## α-cristobalite SiO2(101) with 4.9 single silanols per nm², reaction O-Si(NMe2)3* + NH3 → O-Si(NH2)(NMe2)2* + HNMe2 (co-reactant's ligand exchange; following O-H* + Si(NMe2)4 → O-Si(NMe2)3* + HNMe2; the grafted Si is bonded to one O of the surface), 1.63 nm² cell
transition-state theory on r2SCAN+rVV10 results
remark: this method missed its lab check on barriers; a higher saddle may lie on the way
log10 of the rate constant of crossing the barrier in s⁻¹ (from the adsorbed state, 300 °C): -2.7
log10 of the rate constant of crossing the barrier in s⁻¹ (from the adsorbed state, 400 °C): -0.8

## a-Si3N4 with 4.3 NH2/nm² and 4.3 NH/nm², etch step (*N)3SiF + HF(g) + H2O(g) → (*N)2SiF2 + *NH + H2O(g) (HF breaking the Si-N back bond, with H2O as the proton's relay), cleavage of the 1.74 Å bond of the Si initially coordinated by F at 1.61 Å and N at 1.74, 1.74 and 1.75 Å, cell area 1.16 nm²
transition-state theory on RPBE//r2SCAN+rVV10 results
remark: r2SCAN+rVV10 missed its lab check on barriers; a higher saddle may lie on the way; a lower path may exist; its edge-sharing tetrahedra may be unusually reactive; one patch of a glass that a learned potential made; one site of one small amorphous model; the surface is metastable, as it has a lower form
log10 of the rate constant of crossing the barrier in s⁻¹ (from the adsorbed state, 25 °C): -22.6
log10 of the rate constant of crossing the barrier in s⁻¹ (from the adsorbed state, 250 °C): -7.0